Simulation summary

rev-vdW-DF2 predicts that an ordered monolayer of the silanetriol C8H20O3Si (O-H* + R-Si(OH)3 → O-Si(OH)2R* + H2O, R = octyl) on hydroxylated m-HfO2(-111) with 2.3 μ1-OH and 2.3 bridging OH per nm² (coverage 4.58 molecules nm⁻², 2 per surface cell) (remark: this kind of calculation missed its lab check; such tilts were far too large; the silanes aren't cross-linked) has an average chain tilt angle with respect to the surface normal of 18.5 deg.